{"compound": "TiHfO4", "space_group": "P2_12_12, no. 18", "method": "derived from HSE06, and from the study of self-trapping (r2SCAN, with the carrier's self-interaction removed), with any spin-orbit correction", "calculated electron polaron level relative to the valence band maximum, with any spin-orbit correction to Eg [eV]": 3.11}
{"compound": "Cr3Si-type Nb3Sb", "system": "(310) face", "method": "r2SCAN meta-GGA", "E_surf [J m⁻²]": 2.2}
{"compound": "FeB-type CuLa", "method": "r2SCAN meta-GGA", "volume [Å³/atom]": 25}
{"compound": "Mn4SrO8", "space_group": "I4/m, no. 87", "method": "r2SCAN meta-GGA", "net magnetic moment μ [Bohr magnetons per atom]": 0.0}
{"compound": "Sn3SiO5", "space_group": "Cc, no. 9", "system": "(112) face", "method": "r2SCAN meta-GGA", "E_surf [J m⁻²]": 0.4}
{"compound": "CsK2Sb2Br9", "space_group": "P-3m1", "method": "HSE06 hybrid DFT", "calculated VBM–CBM gap [eV]": 2.3}
{"compound": "Sn3Pb", "space_group": "P-4m2, no. 115", "method": "r2SCAN+rVV10", "remark": "with most of the surface rearranged", "elongation of the Wulff shape": 1, "equilibrium crystal shape (ECS) flatness": 1.04, "area fraction of the dominant facet family in the Wulff shape [%]": 26, "area-weighted mean surface energy from the Wulff construction [J m⁻²]": 0.64, "formation energy at a particle size of 5 nm [eV per atom]": 0.266, "degree of sphericity of the equilibrium crystal habit": 0.97}
{"compound": "SnBi4Te7", "space_group": "P-3m1, no. 164", "method": "HSE06 hybrid DFT", "calculated smallest valence-to-conduction band separation at the same k-point [eV]": 0.81}
{"compound": "Re4As5S4", "space_group": "F-43m, no. 216", "system": "(111) face", "method": "r2SCAN+rVV10", "E_surf [J m⁻²]": 1.1}
{"compound": "Zr7Te", "space_group": "Fm-3m", "method": "r2SCAN meta-GGA", "area fraction of {100} facets in the Wulff shape [%]": 24.2}
{"compound": "HgAu2Sm2", "space_group": "P4/mbm, no. 127", "method": "r2SCAN+rVV10", "remark": "4f moments left out", "net magnetic moment μ [Bohr magnetons per atom]": 0.0}
{"compound": "GaFe12Si3", "space_group": "R-3m, no. 166", "method": "r2SCAN meta-GGA", "volume [Å³/atom]": 11}
{"compound": "Nb7Ga8PO32", "space_group": "Cm, no. 8", "method": "r2SCANh", "E_form [eV per atom]": -2.5}
{"compound": "Sc5Sb4Te", "space_group": "I4/m, no. 87", "method": "r2SCAN+rVV10", "E_form [eV per atom]": -1.2}
{"compound": "CoP2O6", "space_group": "C2/c, no. 15", "system": "(11-1) face", "method": "r2SCAN+U+rVV10", "E_surf [J m⁻²]": 0.9}
{"compound": "Ir3Si5", "space_group": "P2_1/c, no. 14", "system": "substitutional vanadium impurity at the Ir site", "method": "the study of a defect (r2SCAN, against HSE06's band edges)", "ΔHf of the defect at EF = E_VBM + Eg/2 in its most favorable growth limit [eV]": 0.88}